First-principles data

4H-CSi, Hf_Si defect, 4H, Si(k) site, neutral charge state, defect concentration 1×10²⁰ cm⁻³ / r²SCAN + T-matrix and Boltzmann transport (remark: this method missed its lab check) / lattice thermal conductivity at 300 K (perpendicular to c) 141 W/(m K) / lattice thermal conductivity at 300 K (along c) 121 W/(m K)
(OH + H)/Ge(100)-(2×1) (one pair per dimer, all OH on one side of the row), C atom (in C3H9Si; bonded to 3 H and Si; one of 3 alike) of the adsorbed product of the step O-H* + SiMe3(NMe2) → O-SiMe3* + HNMe2, at a coverage of 0.78/nm² / r²SCAN+rVV10 (remark: the product may have lower forms) / bond length C-H 1.09 Å / bond length C-Si 1.86 Å / height above the adsorbate-free surface's top heavy atom 1.6 Å
Os (space group P63/mmc), Pd on Os's site at the I2 stacking fault on (0001) / RPBE on r²SCAN geometries (remark: not checked against measurements; the reference site may not be converged) / segregation energy (on the site nearest the fault plane, negative if bound) -0.488 eV
non-crystalline InGaZnO₄ formed by cooling at 270 kelvin per picosecond, O atom (bonded to 1 In, 1 Ga and 1 Zn; 2.74 Å from the defect) at an O vacancy holding one H (charge +1; as H on metal; the missing O was bonded to 2 In, 1 Ga and 1 Zn; nearest metals Ga at 1.8 Å, In at 2.2 Å, In at 2.3 Å, Zn at 2.4 Å and In at 3.6 Å) / r2SCAN (remark: such values missed their lab check; a learned potential made the glass; the sign means little, as η is near 1) / quadrupole coupling C_Q of ¹⁷O -2.53 MHz / field-gradient asymmetry η 0.90
reaction Ru(cyclo[C(CH2CH3)CCHCHCH])(EtCp)* → Ru(EtCp)* + cyclo[C(CH2CH3)CCHCHCH]* on Ru(10-15) / rev-vdW-DF2 (remark: the barrier may be too low, as DFT didn't follow the whole path) / Ru-C distance in the transition state (breaking bond) 2.60 Å / magnitude of the transition state's imaginary frequency (rigid slab) 76 cm-1 / net Bader charge on the adsorbate in the transition state -0.56 e / zero-point correction to the forward barrier 0.00 eV
gaseous CF2OCFCF2 / ωB97M-V//ωB97X-D3(BJ) (remark: not checked against measurements) / adiabatic electron affinity 2.25 eV
gaseous GeH3(OtBu), name: (tert-butoxy)germane / B2GP-PLYP-D3(BJ)//ωB97X-D3(BJ) (remark: not checked against measurements; the ion is at best metastable) / adiabatic electron affinity -0.75 eV / anion vertical detachment energy 1.11 eV
ZB Al₀.₇₅Sc₀.₂₅N containing 4.17% indium (cation basis), zero stress, one Al₃₄Sc₁₂In₂N₄₈ special quasirandom structure (SQS) / r²SCAN+rVV10 / volume per cation site 23.00 Å³
cubic Si (space group Fd3̄m), Au replacing Si at the 90° Lomer dislocation, Burgers vector 1/2⟨110⟩, line along ⟨110⟩, glide plane (001), core structure: 5/7 ring, one defect per 15.4 Å of line / r2SCAN (remark: this method missed its lab check; the crystal between the cell's cores is strongly sheared) / binding energy to the dislocation (positive if they attract, Fermi level at mid-gap, charge -1 at the core and 0 in the bulk) 1.17 eV / binding energy to the dislocation (positive if they attract, charge +1) 1.09 eV / binding energy to the dislocation (positive if they attract, charge 0) 1.08 eV / binding energy to the dislocation (positive if they attract, charge -1) 1.28 eV
Si₂H₆ on clean Ta-terminated θ-TaN(0001), coverage 1.12 per nm², reacted: split into 2 × SiH3 (on Ta), 1 Si-Si bond opened / RPBE (remark: the same calculation in r2SCAN+rVV10 missed its lab check; the surface is metastable, as it has a lower form; other products may be lower) / reactive adsorption energy from the gas (negative if exothermic) -4.43 eV
an antiparallel bilayer of ZrSe2 midway between AbC AcB and AbC BaC stacking, sites lettered from the bottom, anions in capitals, doped by two symmetric gates, carriers at 300 K, atoms held fixed / r²SCAN+rVV10 (remark: not checked against measurements) / electronic free energy relative to AbC AcB stacking with 3×10¹³ electrons per cm² 12.69 meV per unit cell
m-HfO₂, v_O–Ti_Hf, charge -1, spin 1/2, on the O site with 3 Hf at a mean 2.08 Å, about C1 symmetry, nucleus: O with 3 Hf at 2.10 to 2.18 Å and 1 Ti at 2.41 Å, 2.41 Å from the atom with the most spin / HSE06 / isotropic ¹⁷O hyperfine coupling a -5.48 MHz / axial ¹⁷O hyperfine coupling b (A∥ = a + 2b) -0.67 MHz / quadrupole coupling eQVzz/h of ¹⁷O -0.68 MHz / field-gradient asymmetry η 0.60 / net spin on the atom (in its Voronoi cell) 0.009 electrons / net s spin on the atom (in its PAW sphere) 0.001 electrons